Relaxed structures from a DFT study of Ti substituting for Si at the coincidence interface of tetragonal WSi2(110) with N-terminated TiN(111)

They can include metastable forms and reference structures, such as a clean host or a free molecule. Learned potentials proposed many of the starting structures, and made any amorphous part.

A periodic cell (N36Si51Ti28W26), relaxed in r2SCAN with the first 30 atoms held:
141
Lattice="9.0291 0 0 4.4596 7.8509 0 0.211 0.8546 23.8092" pbc="T T T"
Ti 1.488 0.871 19.346
Ti 7.527 0.857 19.289
Ti 6.018 3.502 19.304
Ti 9.008 3.496 19.255
Ti 4.458 6.132 19.273
Ti 7.488 6.1 19.286
Ti 10.525 6.139 19.298
Ti 4.536 0.872 19.383
Ti 3.003 3.52 19.427
N 1.38 2.684 20.333
N 7.472 7.735 20.333
N 4.603 2.68 20.39
N 3.004 5.223 20.354
N 8.992 5.24 20.44
N 4.514 7.879 20.362
N 10.48 7.886 20.368
N 7.53 2.649 20.507
N 6.009 5.255 20.503
W 7.517 4.397 21.996
Si 5.136 3.008 22.128
Si 9.947 2.996 22.067
Si 9.708 5.662 22.109
Si 7.502 7.181 22.072
Si 7.518 1.8 22.158
Si 5.261 5.669 22.156
W 2.986 4.462 22.406
W 5.163 8.274 22.364
W 9.798 8.267 22.392
Si 12.005 7.001 22.517
Si 2.984 1.752 22.559
Si 8.384 4.166 0.609
W 8.422 1.571 0.732
Si 6.188 2.888 0.672
Si 10.663 2.896 0.747
W 6.146 5.481 0.732
Si 8.406 6.776 0.743
Si 1.651 0.249 0.818
Si 6.177 0.27 0.751
W 3.931 1.575 0.804
Si 3.905 4.174 0.756
W 10.646 5.486 0.812
Si 3.892 6.808 0.791
Si 2.81 0.925 3.03
Si 7.323 0.929 2.997
Si 5.044 2.226 3.031
Si 9.54 2.224 3.006
W 2.777 3.527 3.032
W 7.29 3.533 3.006
Si 5.04 4.845 2.995
Si 9.537 4.839 3.02
Si 7.263 6.135 3
Si 11.765 6.137 3.024
W 5.004 7.456 3.033
W 9.518 7.463 3.031
Si 1.666 0.265 5.291
Si 6.181 0.261 5.282
W 3.921 1.58 5.295
W 8.434 1.577 5.28
Si 1.66 2.886 5.297
Si 6.18 2.889 5.277
Si 3.887 4.183 5.29
Si 8.408 4.183 5.289
W 6.151 5.498 5.276
W 10.664 5.492 5.292
Si 3.886 6.81 5.294
Si 8.411 6.814 5.27
Si 5.025 4.848 7.535
Si 7.292 6.176 7.505
W 4.998 7.476 7.531
W 9.527 7.458 7.538
Si 2.804 0.925 7.59
Si 7.316 0.923 7.554
Si 5.044 2.226 7.581
Si 9.554 2.23 7.576
W 2.768 3.532 7.586
W 7.299 3.535 7.551
Si 9.553 4.845 7.604
Si 11.782 6.146 7.589
W 6.127 5.528 9.639
W 3.957 1.545 9.836
W 8.454 1.594 9.764
Si 3.919 4.2 9.823
Si 8.323 4.298 9.822
Si 6.121 8.079 9.843
Si 10.651 8.104 9.76
Si 6.2 2.873 9.857
W 10.643 5.512 9.886
Si 8.383 6.826 9.85
Si 3.92 6.869 9.861
Si 1.71 2.77 9.955
Si 5.328 4.952 11.782
W 9.272 3.433 11.991
W 3.018 3.604 12.093
Si 4.305 0.912 12.247
Ti 7.697 0.923 12.208
Si 10.434 6.069 12.254
N 10.328 7.816 12.93
N 4.475 2.448 13.239
N 7.615 2.607 13.19
N 9.117 5.237 13.175
N 11.841 5.375 13.234
N 1.527 2.581 13.28
N 5.975 5.227 13.327
N 4.409 7.884 13.307
N 7.59 7.931 13.293
Ti 7.538 4.329 14.253
Ti 5.969 7.071 14.268
Ti 2.932 1.774 14.446
Ti 4.436 4.323 14.362
Ti 6.04 1.813 14.45
Ti 9.109 1.77 14.459
Ti 10.537 4.341 14.515
Ti 12.056 6.929 14.49
Ti 8.929 6.971 14.486
N 4.528 0.875 15.645
N 7.514 0.882 15.626
N 6.011 3.506 15.586
N 8.989 3.515 15.64
N 4.482 6.108 15.597
N 7.485 6.108 15.585
N 1.528 0.843 15.652
N 3.027 3.5 15.67
N 10.498 6.125 15.667
Ti 7.517 2.625 16.839
Ti 8.995 5.242 16.828
Ti 6.016 5.251 16.771
Ti 1.517 2.614 16.864
Ti 4.5 2.612 16.867
Ti 2.971 5.24 16.871
Ti 4.455 7.885 16.857
Ti 7.487 7.866 16.859
Ti 10.502 7.853 16.884
N 7.484 4.375 18.049
N 5.983 6.973 18.034
N 3.018 1.756 18.101
N 6.023 1.762 18.069
N 9.024 1.759 18.062
N 4.51 4.366 18.059
N 10.516 4.37 18.067
N 8.982 6.981 18.058
N 12.008 6.986 18.097

A periodic cell (N36Si52Ti27W26), relaxed in r2SCAN with the first 30 atoms held:
141
Lattice="9.0291 0 0 4.4596 7.8509 0 0.211 0.8546 23.8092" pbc="T T T"
Ti 1.488 0.871 19.346
Ti 7.527 0.857 19.289
Ti 6.018 3.502 19.304
Ti 9.008 3.496 19.255
Ti 4.458 6.132 19.273
Ti 7.488 6.1 19.286
Ti 10.525 6.139 19.298
Ti 4.536 0.872 19.383
Ti 3.003 3.52 19.427
N 1.38 2.684 20.333
N 7.472 7.735 20.333
N 4.603 2.68 20.39
N 3.004 5.223 20.354
N 8.992 5.24 20.44
N 4.514 7.879 20.362
N 10.48 7.886 20.368
N 7.53 2.649 20.507
N 6.009 5.255 20.503
W 7.517 4.397 21.996
Si 5.136 3.008 22.128
Si 9.947 2.996 22.067
Si 9.708 5.662 22.109
Si 7.502 7.181 22.072
Si 7.518 1.8 22.158
Si 5.261 5.669 22.156
W 2.986 4.462 22.406
W 5.163 8.274 22.364
W 9.798 8.267 22.392
Si 12.005 7.001 22.517
Si 2.984 1.752 22.559
Si 8.389 4.174 0.617
W 8.426 1.579 0.739
Si 6.193 2.896 0.681
W 6.151 5.49 0.741
Si 1.655 0.256 0.826
Si 6.182 0.278 0.756
W 3.936 1.582 0.809
Si 10.669 2.904 0.754
Si 3.91 4.181 0.761
W 10.652 5.494 0.819
Si 3.896 6.816 0.797
Si 8.411 6.785 0.751
Si 2.819 0.939 3.044
Si 7.333 0.943 3.012
Si 5.052 2.239 3.042
Si 9.55 2.237 3.02
W 2.787 3.54 3.043
W 7.3 3.547 3.02
Si 5.049 4.86 3.007
Si 9.549 4.854 3.035
Si 7.273 6.15 3.014
Si 11.777 6.152 3.037
W 5.013 7.471 3.047
W 9.528 7.478 3.042
Si 1.678 0.285 5.314
Si 6.197 0.282 5.303
W 3.935 1.597 5.313
W 8.448 1.597 5.305
Si 1.672 2.903 5.318
Si 6.192 2.909 5.292
Si 3.902 4.204 5.302
Si 8.422 4.202 5.302
W 6.165 5.519 5.294
W 10.679 5.515 5.305
Si 3.905 6.833 5.327
Si 8.427 6.836 5.292
Si 7.305 6.205 7.527
Si 2.824 0.954 7.62
Si 7.346 0.954 7.596
Si 5.071 2.25 7.599
Si 9.567 2.249 7.635
W 2.787 3.561 7.59
W 7.317 3.561 7.561
Si 5.045 4.872 7.557
Si 9.572 4.871 7.596
Si 11.804 6.174 7.615
W 5.023 7.498 7.576
W 9.552 7.483 7.567
W 6.145 5.547 9.673
W 3.993 1.58 9.842
W 8.475 1.674 9.845
Si 3.944 4.222 9.844
Si 8.349 4.363 9.793
Si 8.411 6.863 9.836
Si 10.699 8.143 9.823
Si 1.75 2.86 9.913
Si 6.231 2.904 9.867
W 10.647 5.535 9.888
Si 3.901 6.905 9.887
Si 6.166 8.101 10.024
Si 5.296 4.993 11.811
W 9.084 3.384 11.992
W 3.002 3.655 12.095
Si 4.386 0.918 12.249
Si 1.423 0.631 12.309
Si 10.384 6.133 12.259
N 1.505 2.322 12.995
N 10.193 7.781 12.998
N 4.452 2.445 13.222
N 7.611 2.655 13.219
N 9.07 5.252 13.174
N 11.808 5.432 13.2
N 7.439 7.97 13.174
N 4.607 7.849 13.31
N 5.974 5.228 13.352
Ti 6.162 1.883 14.302
Ti 4.398 4.318 14.317
Ti 7.546 4.396 14.3
Ti 9.02 1.734 14.443
Ti 10.524 4.307 14.409
Ti 12.103 6.996 14.365
Ti 2.989 1.763 14.541
Ti 5.986 6.917 14.5
Ti 8.904 6.949 14.487
N 4.504 0.871 15.628
N 7.504 0.875 15.569
N 5.998 3.482 15.57
N 9.013 3.506 15.63
N 4.451 6.102 15.6
N 7.485 6.077 15.637
N 10.485 6.122 15.614
N 1.509 0.86 15.681
N 3.005 3.507 15.65
Ti 7.523 2.603 16.814
Ti 2.958 5.23 16.828
Ti 6.007 5.224 16.798
Ti 8.973 5.245 16.821
Ti 10.489 7.892 16.831
Ti 1.523 2.631 16.867
Ti 4.473 2.604 16.858
Ti 7.471 7.825 16.883
Ti 4.443 7.903 16.851
N 3.014 1.758 18.1
N 6.021 1.759 18.058
N 9.017 1.762 18.061
N 4.494 4.363 18.057
N 7.487 4.367 18.056
N 10.514 4.373 18.059
N 5.967 6.964 18.051
N 8.995 6.982 18.055
N 11.993 6.991 18.077

A slab (N36Si51Ti28W26), relaxed in r2SCAN with the first 30 atoms held:
141
Lattice="9.0291 0 0 4.4596 7.8509 0 0 0 35.81" pbc="T T F"
Ti 9.008 3.496 12.332
Ti 1.488 0.871 12.423
Ti 7.527 0.857 12.367
Ti 6.018 3.502 12.382
Ti 4.458 6.132 12.35
Ti 7.488 6.1 12.364
Ti 10.525 6.139 12.375
Ti 4.536 0.872 12.461
Ti 3.003 3.52 12.505
N 0.054 0.028 13.44
N 6.02 0.035 13.446
N 10.409 2.684 13.41
N 3.004 5.223 13.431
N 7.472 7.735 13.411
N 4.603 2.68 13.467
N 8.992 5.24 13.517
N 7.53 2.649 13.585
N 6.009 5.255 13.58
Si 9.947 2.996 15.145
W 7.517 4.397 15.073
Si 7.518 1.8 15.235
Si 5.136 3.008 15.206
Si 5.261 5.669 15.233
Si 9.708 5.662 15.187
Si 7.502 7.181 15.15
W 0.703 0.423 15.442
W 5.338 0.416 15.47
W 2.986 4.462 15.484
Si 2.984 1.752 15.637
Si 12.005 7.001 15.594
Ti 1.512 0.884 5.459
N 0.132 0.08 6.392
N 2.896 0.089 6.387
N 1.504 2.48 6.388
N 4.49 2.617 6.531
N 7.532 2.617 6.521
N 9.014 5.25 6.468
N 11.999 5.247 6.475
N 5.991 5.262 6.521
N 10.486 7.847 6.474
Ti 6.011 1.74 7.276
Ti 4.48 4.371 7.277
Ti 7.499 4.369 7.259
Ti 10.504 4.389 7.274
Ti 9.002 6.97 7.274
Ti 11.979 6.975 7.273
Ti 3.109 1.813 7.532
Ti 8.917 1.814 7.513
Ti 5.978 6.864 7.514
N 4.516 0.874 8.736
N 7.529 0.867 8.721
N 2.988 3.5 8.736
N 9.033 3.504 8.722
N 4.47 6.124 8.723
N 7.505 6.129 8.721
N 10.506 6.118 8.682
N 1.526 0.891 8.821
N 6.004 3.5 8.777
Ti 6.037 0.031 9.902
Ti 7.504 2.64 9.93
Ti 3.001 5.235 9.905
Ti 6.003 5.226 9.93
Ti 8.975 5.23 9.879
Ti 0.025 0.022 9.96
Ti 3.014 0.021 9.971
Ti 1.511 2.613 9.972
Ti 4.527 2.639 9.971
N 9.02 1.761 11.135
N 7.505 4.374 11.143
N 10.517 4.383 11.122
N 5.985 6.978 11.134
N 9.002 6.983 11.124
N 3.021 1.762 11.172
N 6.021 1.753 11.152
N 4.495 4.372 11.151
N 11.992 6.987 11.155
Si 8.595 5.018 17.496
Si 6.387 1.121 17.64
W 8.632 2.42 17.614
Si 6.397 3.738 17.56
Si 10.873 3.747 17.635
Si 4.117 5.025 17.645
W 6.356 6.333 17.616
Si 8.616 7.626 17.632
Si 1.863 1.099 17.708
W 4.142 2.425 17.69
W 10.857 6.336 17.699
Si 13.13 7.657 17.68
W 0.752 0.453 19.919
W 5.265 0.458 19.919
Si 3.019 1.772 19.92
Si 7.529 1.775 19.885
Si 5.255 3.072 19.921
Si 9.749 3.07 19.893
W 2.987 4.373 19.915
W 7.5 4.378 19.893
Si 5.25 5.692 19.887
Si 9.744 5.685 19.91
Si 7.473 6.981 19.892
Si 11.975 6.984 19.913
Si 1.877 1.104 22.178
Si 6.389 1.106 22.176
W 4.133 2.426 22.186
W 8.642 2.414 22.167
Si 6.388 3.732 22.17
Si 10.896 3.727 22.168
Si 4.106 5.029 22.174
Si 8.612 5.025 22.194
W 6.359 6.342 22.163
W 10.872 6.334 22.177
Si 8.616 7.655 22.172
Si 13.122 7.652 22.183
W 0.756 0.441 24.414
W 5.276 0.454 24.423
Si 9.75 3.053 24.435
W 2.98 4.372 24.445
W 7.509 4.39 24.434
Si 7.483 7.005 24.435
Si 3.016 1.752 24.452
Si 7.513 1.773 24.46
Si 5.265 3.076 24.512
Si 5.258 5.684 24.45
Si 9.761 5.689 24.476
Si 11.991 7.002 24.467
W 8.703 2.416 26.633
Si 10.956 3.546 26.646
W 6.306 6.364 26.643
Si 1.867 1.039 26.723
Si 6.407 1.056 26.729
W 4.168 2.39 26.703
Si 4.074 5.109 26.651
Si 8.521 5.214 26.65
W 10.844 6.347 26.739
Si 8.629 7.714 26.743
Si 13.125 7.732 26.752
Si 6.524 3.652 27.092
W 9.473 4.153 28.521
W 3.143 4.16 28.697
Si 5.366 5.342 28.681
Si 5.292 2.878 29.079
Si 10.78 6.13 29.232

A slab (N36Si51Ti28W26), relaxed in r2SCAN with the first 30 atoms held:
141
Lattice="9.0291 0 0 4.4596 7.8509 0 0 0 35.81" pbc="T T F"
Ti 9.008 3.496 12.332
Ti 1.488 0.871 12.423
Ti 7.527 0.857 12.367
Ti 6.018 3.502 12.382
Ti 4.458 6.132 12.35
Ti 7.488 6.1 12.364
Ti 10.525 6.139 12.375
Ti 4.536 0.872 12.461
Ti 3.003 3.52 12.505
N 0.054 0.028 13.44
N 6.02 0.035 13.446
N 10.409 2.684 13.41
N 3.004 5.223 13.431
N 7.472 7.735 13.411
N 4.603 2.68 13.467
N 8.992 5.24 13.517
N 7.53 2.649 13.585
N 6.009 5.255 13.58
Si 9.947 2.996 15.145
W 7.517 4.397 15.073
Si 7.518 1.8 15.235
Si 5.136 3.008 15.206
Si 5.261 5.669 15.233
Si 9.708 5.662 15.187
Si 7.502 7.181 15.15
W 0.703 0.423 15.442
W 5.338 0.416 15.47
W 2.986 4.462 15.484
Si 2.984 1.752 15.637
Si 12.005 7.001 15.594
N 0.004 0.006 6.504
N 3.014 0.007 6.503
N 6.023 0.007 6.506
N 1.492 2.623 6.503
N 4.501 2.624 6.509
N 7.509 2.622 6.502
N 2.978 5.239 6.507
N 5.985 5.24 6.502
N 8.997 5.24 6.499
Ti 6.003 1.746 7.249
Ti 9.016 1.747 7.241
Ti 4.48 4.364 7.25
Ti 7.491 4.364 7.228
Ti 10.502 4.364 7.243
Ti 5.968 6.983 7.241
Ti 8.979 6.983 7.241
Ti 11.988 6.981 7.25
Ti 2.996 1.747 7.251
N 1.523 0.889 8.785
N 4.514 0.888 8.792
N 7.529 0.887 8.778
N 2.999 3.493 8.793
N 6.004 3.5 8.792
N 9.021 3.5 8.787
N 4.487 6.113 8.779
N 7.495 6.121 8.787
N 10.5 6.115 8.782
Ti 0.012 0.014 9.907
Ti 3.028 0.015 9.899
Ti 6.038 0.016 9.918
Ti 1.509 2.629 9.9
Ti 4.508 2.627 9.926
Ti 7.519 2.621 9.881
Ti 2.988 5.245 9.919
Ti 5.99 5.25 9.88
Ti 9.018 5.254 9.875
N 6.025 1.76 11.137
N 9.026 1.759 11.118
N 4.503 4.373 11.138
N 7.501 4.371 11.124
N 10.514 4.376 11.126
N 5.984 6.986 11.118
N 8.995 6.986 11.127
N 3.016 1.759 11.155
N 12.002 6.991 11.154
Si 8.594 5.016 17.497
Si 6.388 1.12 17.641
W 8.631 2.42 17.615
Si 6.396 3.737 17.563
Si 10.87 3.745 17.637
Si 4.117 5.024 17.646
W 6.355 6.331 17.616
Si 8.615 7.624 17.633
Si 1.861 1.098 17.709
W 4.141 2.424 17.689
W 10.856 6.335 17.698
Si 13.129 7.657 17.68
W 0.751 0.451 19.919
W 5.266 0.457 19.92
Si 3.016 1.768 19.917
Si 7.53 1.774 19.888
Si 5.255 3.071 19.921
Si 9.746 3.067 19.905
W 2.984 4.371 19.916
W 7.499 4.377 19.891
Si 5.247 5.691 19.886
Si 9.743 5.684 19.907
Si 7.473 6.982 19.893
Si 11.976 6.984 19.915
Si 1.873 1.104 22.175
Si 6.395 1.106 22.183
W 4.128 2.424 22.177
W 8.637 2.418 22.18
Si 6.388 3.726 22.172
Si 10.891 3.725 22.183
Si 4.097 5.026 22.172
Si 8.613 5.026 22.174
W 6.356 6.336 22.158
W 10.873 6.332 22.174
Si 8.619 7.655 22.18
Si 13.116 7.653 22.19
W 5.27 0.441 24.402
W 0.752 0.456 24.416
W 7.503 4.377 24.443
Si 5.234 5.688 24.422
Si 7.488 7.01 24.407
Si 3.001 1.748 24.456
Si 5.242 3.035 24.46
Si 9.752 3.061 24.453
W 2.969 4.376 24.451
Si 9.756 5.692 24.471
Si 11.974 7.015 24.471
Si 7.492 1.741 24.583
Si 6.362 3.636 26.647
Si 8.519 5.207 26.647
W 6.327 6.388 26.581
Si 1.861 1.052 26.746
W 4.144 2.419 26.674
W 8.671 2.446 26.719
Si 4.128 5.084 26.662
W 10.857 6.27 26.735
Si 8.658 7.738 26.687
Si 13.129 7.725 26.725
Si 10.968 3.541 26.754
Ti 6.432 1.016 27.563
W 9.712 4.537 28.618
Si 5.649 5.231 28.657
W 3.201 4.367 28.813
Si 7.499 3.252 28.859
Si 5.121 2.774 29.066
Si 11.223 6.595 29.219

A slab (N36Si51Ti28W26), relaxed in r2SCAN with the first 30 atoms held:
141
Lattice="9.0291 0 0 4.4596 7.8509 0 0 0 35.81" pbc="T T F"
Ti 9.008 3.496 12.332
Ti 1.488 0.871 12.423
Ti 7.527 0.857 12.367
Ti 6.018 3.502 12.382
Ti 4.458 6.132 12.35
Ti 7.488 6.1 12.364
Ti 10.525 6.139 12.375
Ti 4.536 0.872 12.461
Ti 3.003 3.52 12.505
N 0.054 0.028 13.44
N 6.02 0.035 13.446
N 10.409 2.684 13.41
N 3.004 5.223 13.431
N 7.472 7.735 13.411
N 4.603 2.68 13.467
N 8.992 5.24 13.517
N 7.53 2.649 13.585
N 6.009 5.255 13.58
Si 9.947 2.996 15.145
W 7.517 4.397 15.073
Si 7.518 1.8 15.235
Si 5.136 3.008 15.206
Si 5.261 5.669 15.233
Si 9.708 5.662 15.187
Si 7.502 7.181 15.15
W 0.703 0.423 15.442
W 5.338 0.416 15.47
W 2.986 4.462 15.484
Si 2.984 1.752 15.637
Si 12.005 7.001 15.594
Ti 10.52 4.37 5.421
N 10.528 2.744 6.391
N 9.105 5.186 6.387
N 11.924 5.19 6.385
N 3.035 0.016 6.483
N 6.029 0.009 6.481
N 9.033 0.02 6.487
N 4.505 2.629 6.484
N 7.521 2.629 6.477
N 5.997 5.232 6.484
Ti 3.026 1.742 7.268
Ti 9.002 1.749 7.275
Ti 6.013 1.751 7.291
Ti 7.493 4.35 7.252
Ti 4.508 4.35 7.277
Ti 5.974 6.983 7.281
Ti 8.995 7.005 7.262
Ti 11.991 7.009 7.27
Ti 10.524 4.373 7.812
N 1.526 0.906 8.731
N 4.515 0.888 8.731
N 7.534 0.882 8.714
N 6.006 3.505 8.725
N 4.475 6.109 8.723
N 7.509 6.118 8.733
N 3.02 3.483 8.778
N 9.001 3.487 8.77
N 10.507 6.145 8.767
Ti 0.011 0.011 9.915
Ti 3.019 0.008 9.911
Ti 4.478 2.642 9.921
Ti 7.54 2.649 9.89
Ti 6 5.249 9.9
Ti 10.5 7.831 9.906
Ti 1.509 2.587 9.977
Ti 3.026 5.273 9.986
Ti 8.971 5.265 9.961
N 9.016 1.748 11.13
N 6.021 1.76 11.134
N 4.516 4.362 11.148
N 7.487 4.365 11.137
N 10.518 4.373 11.148
N 5.986 6.987 11.112
N 8.99 7.004 11.137
N 3.024 1.75 11.165
N 12 7.008 11.166
Si 8.594 5.016 17.496
Si 6.386 1.12 17.641
W 8.631 2.42 17.617
Si 6.396 3.737 17.562
Si 10.871 3.746 17.636
Si 4.117 5.024 17.645
W 6.355 6.332 17.616
Si 8.615 7.625 17.633
Si 1.862 1.098 17.709
W 4.141 2.424 17.692
W 10.856 6.335 17.699
Si 13.129 7.656 17.68
W 0.75 0.451 19.92
W 5.263 0.456 19.92
Si 3.017 1.77 19.921
Si 7.527 1.773 19.886
Si 5.253 3.071 19.922
Si 9.747 3.069 19.894
W 2.984 4.372 19.916
W 7.498 4.377 19.895
Si 5.248 5.691 19.887
Si 9.742 5.684 19.91
Si 7.471 6.98 19.893
Si 11.973 6.982 19.914
Si 1.874 1.102 22.178
Si 6.386 1.104 22.177
W 4.13 2.424 22.187
W 8.639 2.413 22.167
Si 6.385 3.73 22.171
Si 10.893 3.725 22.168
Si 4.103 5.027 22.175
Si 8.609 5.023 22.194
W 6.356 6.34 22.164
W 10.87 6.333 22.178
Si 13.119 7.65 22.183
Si 8.613 7.653 22.172
W 0.753 0.438 24.415
W 5.272 0.452 24.424
Si 9.747 3.051 24.436
W 2.977 4.37 24.446
W 7.505 4.388 24.435
Si 7.48 7.003 24.436
Si 3.012 1.75 24.452
Si 7.51 1.77 24.461
Si 5.261 3.074 24.512
Si 5.254 5.681 24.451
Si 9.757 5.687 24.477
Si 11.987 7 24.468
W 8.699 2.413 26.634
Si 10.952 3.544 26.646
W 6.303 6.361 26.644
Si 1.863 1.036 26.724
Si 6.403 1.053 26.73
W 4.163 2.388 26.704
Si 4.069 5.107 26.651
Si 8.518 5.211 26.651
W 10.84 6.345 26.74
Si 8.625 7.712 26.745
Si 13.121 7.73 26.753
Si 6.519 3.648 27.092
W 9.47 4.151 28.523
W 3.139 4.157 28.697
Si 5.365 5.335 28.68
Si 5.286 2.873 29.081
Si 10.777 6.128 29.233

A slab (N36Si51Ti28W26), relaxed in r2SCAN with the first 30 atoms held:
141
Lattice="9.0291 0 0 4.4596 7.8509 0 0 0 35.81" pbc="T T F"
Ti 9.008 3.496 12.332
Ti 1.488 0.871 12.423
Ti 7.527 0.857 12.367
Ti 6.018 3.502 12.382
Ti 4.458 6.132 12.35
Ti 7.488 6.1 12.364
Ti 10.525 6.139 12.375
Ti 4.536 0.872 12.461
Ti 3.003 3.52 12.505
N 0.054 0.028 13.44
N 6.02 0.035 13.446
N 10.409 2.684 13.41
N 3.004 5.223 13.431
N 7.472 7.735 13.411
N 4.603 2.68 13.467
N 8.992 5.24 13.517
N 7.53 2.649 13.585
N 6.009 5.255 13.58
Si 9.947 2.996 15.145
W 7.517 4.397 15.073
Si 7.518 1.8 15.235
Si 5.136 3.008 15.206
Si 5.261 5.669 15.233
Si 9.708 5.662 15.187
Si 7.502 7.181 15.15
W 0.703 0.423 15.442
W 5.338 0.416 15.47
W 2.986 4.462 15.484
Si 2.984 1.752 15.637
Si 12.005 7.001 15.594
N 0.004 0.006 6.504
N 3.014 0.007 6.503
N 6.023 0.007 6.506
N 1.492 2.623 6.503
N 4.501 2.624 6.509
N 7.509 2.622 6.502
N 2.978 5.239 6.507
N 5.985 5.239 6.502
N 8.997 5.24 6.499
Ti 6.004 1.746 7.249
Ti 9.016 1.747 7.241
Ti 4.48 4.364 7.25
Ti 7.491 4.364 7.228
Ti 10.502 4.364 7.242
Ti 5.968 6.983 7.241
Ti 8.979 6.983 7.241
Ti 11.988 6.981 7.249
Ti 2.996 1.747 7.251
N 1.523 0.889 8.785
N 4.514 0.888 8.792
N 7.529 0.887 8.778
N 2.999 3.492 8.793
N 6.004 3.499 8.792
N 9.022 3.5 8.786
N 4.487 6.113 8.779
N 7.495 6.121 8.787
N 10.5 6.115 8.782
Ti 0.012 0.014 9.907
Ti 3.028 0.015 9.899
Ti 6.038 0.016 9.918
Ti 1.509 2.629 9.9
Ti 4.508 2.627 9.926
Ti 7.519 2.621 9.881
Ti 2.988 5.245 9.919
Ti 5.99 5.25 9.88
Ti 9.018 5.254 9.875
N 6.025 1.76 11.137
N 9.026 1.758 11.118
N 4.503 4.373 11.138
N 7.501 4.371 11.124
N 10.514 4.376 11.126
N 5.984 6.985 11.118
N 8.995 6.986 11.127
N 3.016 1.759 11.155
N 12.002 6.991 11.154
Si 8.593 5.018 17.496
Si 6.386 1.121 17.64
W 8.63 2.421 17.615
Si 6.396 3.739 17.565
Si 10.87 3.748 17.636
Si 4.115 5.025 17.645
W 6.354 6.333 17.616
Si 8.614 7.626 17.632
Si 1.861 1.099 17.709
W 4.14 2.425 17.689
W 10.855 6.337 17.698
Si 13.128 7.658 17.679
W 0.749 0.453 19.919
W 5.262 0.459 19.92
Si 3.016 1.772 19.92
Si 7.526 1.776 19.885
Si 5.253 3.074 19.92
Si 9.744 3.071 19.898
W 2.982 4.374 19.917
W 7.496 4.379 19.891
Si 5.247 5.693 19.886
Si 9.74 5.686 19.907
Si 7.47 6.982 19.893
Si 11.972 6.984 19.913
Si 1.867 1.105 22.174
Si 6.386 1.107 22.176
W 4.128 2.427 22.185
W 8.633 2.419 22.173
Si 6.382 3.732 22.177
Si 10.888 3.73 22.17
Si 4.1 5.029 22.17
Si 8.607 5.027 22.191
W 6.354 6.34 22.167
W 10.87 6.336 22.178
Si 8.612 7.653 22.169
Si 13.117 7.653 22.179
W 5.263 0.444 24.416
W 0.738 0.456 24.415
Si 3.004 1.756 24.43
Si 9.753 3.055 24.442
W 2.96 4.381 24.447
W 7.515 4.388 24.444
Si 7.481 7.015 24.427
Si 7.496 1.779 24.494
Si 5.262 3.075 24.514
Si 5.25 5.686 24.452
Si 9.748 5.694 24.483
Si 11.98 7.004 24.456
Si 4.112 5.075 26.634
W 6.3 6.422 26.642
Si 1.852 1.065 26.701
W 4.144 2.382 26.676
W 8.689 2.366 26.719
Si 10.944 3.57 26.675
Si 8.515 5.203 26.698
Si 8.622 7.711 26.74
Si 6.38 1.033 26.759
W 10.844 6.34 26.764
Si 13.112 7.697 26.75
Ti 6.41 3.713 27.015
W 9.615 4.251 28.614
W 3.281 4.121 28.719
Si 5.353 5.506 28.746
Si 7.713 2.697 29.111
Si 5.365 2.862 29.207
Si 11.002 6.188 29.283
